Simulation summary

Within PET-MAD-S 1.6 (machine-learned potential), the Pb(Ag) defect in AgInSe2 (R-3m) (1 in 7) is found to have a substitution energy E_sub of -0.66 eV.
The Sb(Ti) defect (15-fold site) in Mn5Si3-type Ti5Si3 (1 in 20) was studied in TM (remark: doubtful: it includes the strain energy of another functional's geometry), where its substitution energy E_sub equals 2.39 eV.
The S(Po) defect in FrLiZnPo2 (I-4m2) (1 in 10) was studied in PBEsol, where its substitution energy E_sub equals -0.92 eV.
The Sn(Ga) defect in Ba3Ga2Ge2 (Immm) (1 in 10) was studied in MACE-MPA-0 (machine-learned potential), where its substitution energy E_sub equals -0.05 eV.
Within TM, Hf substituting for Zr in ZrNbNO3 (P21) (1 in 4) (remark: doubtful: it includes the strain energy of another functional's geometry) is found to have a substitution energy E_sub of -0.31 eV.
The Ba(La) defect (6-fold site) in La3Al4Si6 (P-3m1) (1 in 12) was studied in MACE-MPA-0 (machine-learned potential), where its substitution energy E_sub equals 1.07 eV.
Cd substituting for Sn in Rh3Sn (I4/mmm) (1 in 8) was studied in PBEsol, where its substitution energy E_sub equals 1.27 eV.
Within MACE-MPA-0 (machine-learned potential), the Mn(Cu) defect in Ta2CuAl5 (P4/mmm) (1 in 4) is found to have a substitution energy E_sub of 0.41 eV.
The Cd(Ag) defect in K2AgSb (Cmcm) (1 in 8) was studied in mBEEF (remark: doubtful: it includes the strain energy of another functional's geometry), where its substitution energy E_sub equals 0.83 eV.
The Co(Al) defect in Hf3AlN (Cmcm) (1 in 6) was studied in HSE06, where its substitution energy E_sub equals 1.47 eV.
Within HSE06, Sc substituting for Sr in infinite-layer SrCuO2 (P4/mmm) (1 in 8) is found to have a substitution energy E_sub of -1.98 eV.
Within PBEsol, Na substituting for Pb (site 2 of 7) in Pb7SnSe3Te5 (P1) (1 in 14) is found to have a substitution energy E_sub of -0.63 eV.
Within PBEsol, the Al(Ga) defect in Y2Ir3GaSi4 (P-4m2) (1 in 4) is found to have a substitution energy E_sub of -0.50 eV.
The W(Ti) defect (next to 5 C and 1 N) in TiNbCN (C2/m) (1 in 12) was studied in r2SCAN+rVV10 (remark: doubtful: it includes the strain energy of another functional's geometry), where its substitution energy E_sub equals 2.70 eV.
Within MACE-MPA-0 (machine-learned potential), the Sr(Nb) defect in Nb2C (P-3m1) (1 in 18) is found to have a substitution energy E_sub of 4.18 eV.
Within r2SCAN+rVV10, the I(Te) defect (next to 3 Pd) in HfPdTe4 (P-3m1) (1 in 16) is found to have a substitution energy E_sub of 0.01 eV.